Computed values

| Crystal | Symmetry | Functional | Remark | Result | experimental value |
|---|---|---|---|---|---|
| rhombohedral germanium telluride | - | DFT-PBEsol | - | a 4.156 Å; lattice parameter c 10.43 Å; theoretical density 6.395 g/cm^3; average nearest-neighbor distance 2.831 Å; shortest Ge–X distance (X any atom) 2.831 Å | a = 4.164, c = 10.69 Å (rhombohedral, 298 K, hexagonal axes), density = 6.19 g/cm³ (rhombohedral) |
| trigonal Ta3VSe8 | P3m1 | DFT-PBE | doubtful: it includes the strain energy of another functional's geometry | ΔE_f -0.77 eV per atom | - |